Computed values

Compound; Symmetry; System; Functional; Remark; Electron effective mass [m₀]; experiment
PbTiO2S; P4mm; -; r²SCAN; doubtful; 0.94; -
scandium aluminum oxide ScAlO₃; #8; uniaxial strain ∥ [001]: -1.2%; PBE; -; 0.82; -
Li₆PAs; #187; -; PBE; -; 0.29; -
baddeleyite TiO₂; -; -1.5% biaxial strain parallel to (010), zero out-of-plane strain; PBEsol; -; 1.47; unstrained TiO2 (anatase, I41/amd): electron mass = 1 m_e (smallest effective mass, slightly oxygen-deficient)
Al₄TeSeS₂; #156; -; r2SCAN+D4; -; 0.48; -
In2AlPAs2; Cm; -; PBE; -; 0.04; -
orthorhombic Sb2Se3; Pnma; -; r2SCAN+D3(BJ); -; 0.37; electron mass = 2.2 m_e
Mg₂Cd₂Se₃Te; #156; -; LDA; -; 0.10; -
Sb₂WO₆; #41; -; PBEsol; doubtful; 1.28; -
Si₃GeO₈; #47; +1.5% strain along [100], no Poisson relaxation; r²SCAN; -; 0.43; -
indium gallium aluminum oxide InGaAl₂O₆; #8; -; PBEsol; -; 0.29; -
4H-ZnS; P63mc; -; r²SCAN; -; 0.19; ZnS (phase not stated): electron mass = 0.28 m_e (300 K)
cadmium zinc telluride Cd₂ZnTe₃; #8; Cm configuration; PBEsol; -; 0.06; -
beta-ZrNI; -; biaxial ε∥ = -1.5%, (0001) plane; r2SCAN+rVV10; -; 0.82; -
Y₄P₂Te₃; #215; -; r²SCAN; -; 0.28; -
KNaH4N2; Pm; -; r²SCAN; -; 0.45; -